Calculated properties

PET-OMAD-S (machine-learned potential) gives monoclinic ZnCdMgTe3 in Cm a shear modulus (Hill average) of 15.10 GPa, a Young's modulus (Hill average) of 40.29 GPa, a Poisson's ratio (Hill average) of 0.334, a longitudinal speed of sound in a polycrystal of 3.448 km/s, a transverse speed of sound in a polycrystal of 1.721 km/s and an elastic Debye temperature of 181.6 K.

PET-OMat-S (machine-learned potential) gives tetragonal Pt2Nb3 in I4/mmm a shear modulus (Hill average) of 62.26 GPa, a Young's modulus (Hill average) of 169.9 GPa, an elastic constant C11 of 377.6 GPa, an elastic constant C12 of 99.17 GPa, an elastic constant C13 of 143.1 GPa and an elastic constant C33 of 350.3 GPa.

SevenNet-0 (machine-learned potential) gives orthorhombic TiCa2O4 in Pbam a shear modulus (Hill average) of 64.89 GPa, a Young's modulus (Hill average) of 166.5 GPa, a Poisson's ratio (Hill average) of 0.283, a longitudinal speed of sound in a polycrystal of 7.662 km/s, a transverse speed of sound in a polycrystal of 4.214 km/s and an elastic Debye temperature of 603.1 K.

PET-OMAD-S (machine-learned potential) gives rhombohedral B3GaAlSb5 in R3m a shear modulus (Hill average) of 37.64 GPa, a Young's modulus (Hill average) of 96.12 GPa, an elastic constant C11 of 119.1 GPa, an elastic constant C12 of 41.20 GPa, an elastic constant C13 of 41.73 GPa and an elastic constant C33 of 165.0 GPa.